Within HSE06, V_N near the Si3N4/Al0.25Ga0.75N interface on the polar faces of Al0.25Ga0.75N (a-Si3N4/Al0.25Ga0.75N(000-1) N-face, interface 2, 3.7 Å into the a-Si3N4, site bonded to 3 Si) (remark: one site in one model; includes a wider rearrangement of the stack; the defect moves or rebonds away from this site; not converged with the cell's size; this method missed its lab check) is found to have an effective correlation energy U_eff at charge state +2 of -2.69 eV.
nitrogen substituting for oxygen in amorphous InGaZnO4 generated with a cooling rate of 270 K/ps (O site, d(O–Zn) = 2.00, 2.00 Å, d(O–In) = 2.09 Å and d(O–Ga) = 2.26 Å in the defect-free cell) was studied in DD-PBE0 (remark: a learned potential made the glass; not checked against measurements, and a related check on crystals missed; a single hole may be bound too weakly; one site in one model; includes a lasting rearrangement of the glass), where its effective U of the defect equals 0.00 eV.
self-trapped holes (peroxide, charge state +2) in amorphous In-Ga-O (In:Ga = 2:1) (on atoms up to a few Å from a valence-band-edge O atom initially bound to Ga at 1.81 Å and to In at 2.08 and 2.14 Å) was studied in DD-PBE0 (remark: a learned potential made the glass; not checked against measurements, and a related check on crystals missed; a single hole may be bound too weakly; one site in one model), where its effective U of the defect equals -1.16 eV.
the N_O defect in a-In-Ga-Zn-O with a cation ratio of In:Ga:Zn = 3:1:2 (O site, original bond lengths 1.80 Å (Ga), 2.07 Å (In), 2.24 Å (In)) was studied in r2SCAN (remark: a learned potential made the glass; not checked against measurements, and a related check on crystals missed; a single hole may be bound too weakly; one site in one model), where its effective U of the defect equals -0.11 eV.
Within r2SCAN, an O vacancy near the interface of amorphous HfO2 on amorphous In3GaZn2O8 (6.4 Å into the amorphous In3GaZn2O8 from interface 1, at a site bonded to 1 Ga + 2 In + 1 Zn) (remark: one site in one model; not converged with the cell's size; a lower structure may be missing; the same calculation in HSE06 missed its lab check) is found to have an effective correlation energy U_eff at charge state +1 of -1.56 eV.
Within r2SCAN, hydrogen interstitial near the interface of nitrided SiO2 on polar 4H-SiC surfaces (1.2 Å into the amorphous SiO2 from interface 2, the C face, (000-1), of 4H-SiC against nitrided SiO2, bonded to 1 N at charge +1, bonded to 1 O at charge -1) (remark: one site in one model; the H stays a proton, with its electrons on the stack's own atoms; its depth differs with its charge; the same calculation in HSE06 missed its lab check) is found to have an effective correlation energy U_eff at charge state 0 of -0.25 eV.
interstitial O in amorphous In-Ga-Zn oxide (In:Ga:Zn = 5:1:3) (at a site where it rests at charge 0 as a peroxide ion, with O bonded to Zn at 1.97 Å, In at 2.35 Å, and O bonded to In at 2.11 Å, In at 2.16 Å) was studied in r2SCAN (remark: a learned potential made the glass; not checked against measurements, and a related check on crystals missed; a single hole may be bound too weakly; one site in one model), where its effective U of the defect equals 0.21 eV.
Within DD-PBE0, N on O's site in amorphous In-Ga-Zn oxide (In:Ga:Zn = 1:4:1) (at an O site originally bonded to Ga at 1.80 Å, Ga at 1.81 Å, Ga at 2.03 Å) (remark: a learned potential made the glass; not checked against measurements, and a related check on crystals missed; a single hole may be bound too weakly; one site in one model; includes a lasting rearrangement of the glass) is found to have an effective U of the defect of 0.13 eV.
an interstitial O2 molecule in amorphous In-Ga-Zn oxide (In:Ga:Zn = 2:3:1) (site bordering a void, geometry at charge 0: spin-triplet O2, both O atoms without metal bonds) was studied in HSE06 (relaxed in HSE06) (remark: a learned potential made the glass; not checked against measurements, and a related check on crystals missed; one site in one model), where its effective U of the defect equals -0.87 eV.
the N_O defect in a-In-Ga-Zn-O with a cation ratio of In:Ga:Zn = 2:1:2 (where the host O had one 1.96 Å bond to Zn and three bonds to In of 2.10, 2.18 and 2.33 Å) was studied in HSE06 (relaxed in HSE06) (remark: a learned potential made the glass; not checked against measurements, and a related check on crystals missed; one site in one model; may include the glass's own relaxation; includes a lasting rearrangement of the glass), where its effective U of the defect equals -0.47 eV.
Within HISS, nitrogen substituting for oxygen in amorphous indium gallium oxide with In:Ga = 1:2 (site-averaged) (remark: a learned potential made the glass; not checked against measurements, and a related check on crystals missed; a single hole may be bound too weakly) is found to have an effective U of the defect of 0.05 eV.
Within HSE06, oxygen vacancy near the a-SiO2/a-InGaZnO4 interface (model 2) (5.5 Å deep in the a-InGaZnO4 layer measured from interface 2, bonded to 3 Ga and 1 In) (remark: one site in one model; not converged with the cell's size; a lower structure may be missing; this method missed its lab check) is found to have an effective correlation energy U_eff at charge state +1 of -0.96 eV.
a near-interface Ga dangling bond with three N back-bonds at SiO2 on both polar faces of Al0.25Ga0.75N (within Al0.25Ga0.75N at 0.5 Å from interface 1, formed by SiO2 and the metal-polar (0001) surface of Al0.25Ga0.75N) was studied in HISS (remark: one site in one model; the same calculation in HSE06 failed its lab check on Si and SiC), where its effective correlation energy U_eff at charge state 0 equals 0.64 eV.
Within DD-PBE0, substitutional N at the O site in amorphous Ga2O3 (in place of an O atom that had three Ga nearest neighbors at 1.82, 1.91 and 1.95 Å) (remark: a learned potential made the glass; not checked against measurements, and a related check on crystals missed; a single hole may be bound too weakly; one site in one model) is found to have an effective U of the defect of 0.43 eV.
interstitial O near the interface of amorphous HfO2 on amorphous InGaZn4O7 (3.1 Å into the amorphous InGaZn4O7 from interface 1, bonded to 1 Ga + 1 In + 2 Zn at charge 0, bonded to 1 Ga + 1 In + 2 Zn at charge -2) was studied in HSE06 (remark: one site in one model; includes a wider rearrangement of the stack; this method missed its lab check), where its effective correlation energy U_eff at charge state -1 equals -0.56 eV.
Within HSE06, a Si dangling bond (backed by three O) near the interface of SiO2 on Si(001) (3.1 Å into the amorphous SiO2 from interface 1) (remark: one site in one model; this method missed its lab check) is found to have an effective correlation energy U_eff at charge state 0 of 1.26 eV.